Calculated properties

According to RPBE, an N dangling bond bonded to two Si, close to the interface of Si$_{3}$N$_{4}$ on polar Al$_{0.25}$Ga$_{0.75}$N faces (2.7 Å into the amorphous Si3N4 from interface 1, the metal face, (0001), of Al0.25Ga0.75N against Si3N4, total charge 0, reaction: N-H → bare N + H on a nearby anion) (remark: one path at one site in one model; not checked against measurements) has a barrier for the forward reaction of 0.89 eV, an activation energy of the reverse reaction of 0.17 eV and a total-energy change from initial to final state of 0.72 eV.
At the harmonic transition-state theory on optB88-vdW//rev-vdW-DF2 level, MoO$_{2}$Br$_{2}$* → MoOBr$_{2}$* + O* on Mo(110) already carrying 5.3 × 10¹⁴ H adatoms/cm² (1.12 nm² cell) (remark: the same calculation in rev-vdW-DF2 missed its lab check on clean surfaces' barriers; the barrier may be too high, as the path starts above the reactants' lowest state; may be too fast, as any rise to the separated fragments isn't counted) shows a decadic logarithm of the reactive sticking coefficient at 300 °C in the absence of blocking by the layer of 0.0.
At the r2SCAN meta-GGA level, an O atom (bonded to 2 In and 2 Zn; 2.73 Å from the defect) at interstitial H (charge -1; as H on metal; nearest metals Zn at 1.7 Å, Zn at 1.7 Å, Ga at 2.2 Å, In at 2.8 Å and In at 3.0 Å) in amorphous InGaZnO$_{4}$ (remark: such values missed their lab check; a learned potential made the glass; usually not the lowest form at this charge; the sign means little, as η is near 1) shows a ¹⁷O quadrupole coupling constant (C_Q) of 2.64 MHz and an asymmetry parameter η of the electric field gradient tensor of 0.95.
At the r2SCAN+rVV10 level, planar-constrained hexagonal h-Al$_{0.75}$Sc$_{0.25}$N with 16.7% of the cations replaced by La (clamped to the wurtzite phase's (0001) plane at -2% biaxial strain, one quasi-random Al28Sc12La8N48 cell) shows an effective number of nearest neighbors of Al of 3.5, a mean bond length of aluminum atoms of 1.854 Å, an effective number of nearest neighbors of La of 3.8, a mean bond length of lanthanum atoms of 2.361 Å, an effective number of nearest neighbors of Sc of 4.0 and a mean bond length of scandium atoms of 2.079 Å.
According to DFT (PBEsol), La,Y-codoped polar orthorhombic (Pca2_1) ZrO$_{2}$ with La on 3.12% and Y on 3.12% of the cation sites and compensating vacancies on 1.56% of the O sites (stress-free, one quasi-random Zr30LaYO63 cell, uniform polarization reversal with oxygen crossing the cation planes, through Pbcm) (remark: not checked against measurements) has a ferroelectric switching energy barrier of 127.5 meV per formula unit, a total energy change on polarization reversal with the dopant configuration frozen of -2.8 meV per formula unit and a spontaneous polarization P$_{s}$ (half the switched charge along c) of 65.4 μC/cm².
At the DFT-LDA level, polar o-ZrO$_{2}$ co-doped on the cation sublattice with Sc (12.5%) and Ta (12.5%) (stress-free, one quasi-random Zr24Sc4Ta4O64 cell, single domain, axis 1 the long one and 3 along the polarization as counted from fluorite) (remark: not checked against measurements) shows a 33 component of the piezoelectric strain tensor d of -3.2 pm/V, a 31 component of the piezoelectric strain tensor d of -1.7 pm/V, a 32 component of the piezoelectric strain tensor d of -2.6 pm/V, a 15 component of the piezoelectric strain tensor d of -2.7 pm/V, a 24 component of the piezoelectric strain tensor d of 8.8 pm/V and a d33,f (clamped film, along c) of -4.64 pm/V.
According to rev-vdW-DF2, CCHC on Co(0001) (remark: this method missed its lab check) has a formation energy referenced to gas-phase CH$_{4}$ and H$_{2}$ of 4.09 eV.
At the HSE06 on r2SCAN geometries level, an O atom (bonded to 1 In and 2 Ga; 2.60 Å from the defect) at interstitial H (charge -1; as H on metal; nearest metals Zn at 1.6 Å, Zn at 1.7 Å, Ga at 2.3 Å, Zn at 2.8 Å and In at 3.1 Å) in amorphous oxide with a metal composition of In:Ga:Zn = 1:3:6 (remark: such values missed their lab check; a learned potential made the glass; usually not the lowest form at this charge) shows a ¹⁷O quadrupole coupling constant (C_Q) of 5.56 MHz.
At the HSE06 on r2SCAN geometries level, an O atom (bonded to 1 Ga and 3 Zn; 3.34 Å from the defect) at an O vacancy (charge 0; the missing O was bonded to 3 Ga; nearest metals Ga at 1.5 Å, Ga at 1.7 Å, Ga at 2.3 Å, Ga at 3.1 Å and Zn at 3.1 Å) in amorphous oxide with a metal composition of In:Ga:Zn = 1:4:1 (remark: such values missed their lab check; a learned potential made the glass; the sign means little, as η is near 1) shows a ¹⁷O quadrupole coupling constant (C_Q) of -3.09 MHz.
According to scalar-relativistic CCSD(T), the Cl–Kr pair (neutral atoms, isolated) (lowest electronic state found, head-on collision, by centre-of-mass energy) (remark: not checked against measurements) has a r$_{min}$(E = 1000 eV) of 0.531 Å.
At the HSE06 on r2SCAN+rVV10 geometries level, Gd,Ga-codoped polar orthorhombic (Pca2_1) Hf$_{0.5}$Zr$_{0.5}$O$_{2}$ with Gd on 3.12% and Ga on 3.12% of the cation sites and compensating vacancies on 1.56% of the O sites (stress-free, one quasi-random Hf15Zr15GdGaO63 cell, uniform polarization reversal through the tetragonal structure) (remark: 4f levels left out) shows a calculated band gap (at the transition state) of 5.34 eV.
At the LAK on r2SCAN geometries level, an O atom (bonded to 1 In, 1 Ga and 1 Zn; 3.68 Å from the defect) at interstitial H (charge +1; as a hydroxyl; nearest metals Zn at 2.2 Å, Zn at 2.4 Å, Zn at 2.5 Å, Ga at 2.5 Å and In at 2.7 Å) in amorphous In-Ga-Zn oxide (In:Ga:Zn = 1:1:2) (remark: such values missed their lab check; a learned potential made the glass) shows a ¹⁷O quadrupole coupling constant (C_Q) of 4.67 MHz.
At the PBEsol on r2SCAN geometries level, N on O's site (2.0 Å into the amorphous HfO2 from the electrode's outer plane; nearest its centre are N at 0.0 Å, Ti at 1.9 Å and Hf at 2.0 Å) in a stack of a-HfO$_{2}$/a-SiO$_{2}$ between TiN(001) electrodes with 1.7 extra O atoms per nm² (remark: atoms' shifts narrowly missed their lab check; one small model of the interface) shows an initial-state Ti 2p binding energy shift due to the defect, for a single atom 1.9 Å from the defect centre of -0.13 eV, an initial-state Hf 4f binding energy shift due to the defect, for a single atom 2.0 Å from the defect centre of -0.38 eV, an initial-state Hf 4f binding energy shift due to the defect, for a single atom 2.1 Å from the defect centre of -0.23 eV, an initial-state O 1s BE shift due to the defect for the atom with the lower of 2 distinct values 2.8 Å from its center of -0.12 eV, a defect-induced initial-state O 1s binding-energy shift for one atom 2.8 Å from the defect center (higher-valued of 2 site types at that distance) of -0.06 eV and an initial-state N 1s binding energy shift due to the defect, for a single atom 2.8 Å from the defect centre of -0.11 eV.
According to r2SCAN meta-GGA, interstitial H in the SiO$_{2}$/Si(110) interface region (0.0 Å into the Si from interface 2, bonded to 1 O at charge +1, bonded to 1 Si at charge -1) (remark: one site in one model; a metastable level in HSE06; a charge may be bound only by the small cell; its depth differs with its charge; the same calculation in HSE06 missed its lab check) has a (+1/0) charge transition level above the Si VBM of 0.70 eV.
At the ωB97M-V/C-PCM//B3LYP-D4 with no outer waters level, the reaction [Co(H$_{2}$O)$_{6}$]²⁺ + H$_{2}$P$_{2}$O$_{7}$²⁻ ⇌ [Co(H$_{2}$P$_{2}$O$_{7}$)(H$_{2}$O)$_{4}$] + 2 H$_{2}$O in aqueous solution (ligand, in any protonation state: pyrophosphate) (remark: the same calculation in ωB97M-V/SMD missed its lab check) shows a lg K for complex formation at 25 °C of 19.0.
At the HSE06 hybrid DFT level, an In dangling bond (backed by two As and one O) with Si in place of the In near the interface of HfO2 on In-terminated InAs(001) (0.2 Å into the InAs from interface 1, the upper cation-terminated (001) face of InAs against HfO2) (remark: one site in one model; this method missed its lab check) shows an isotropic Si-29 hyperfine coupling constant of the atom with the largest spin density, charge state +1 of -921.9 MHz.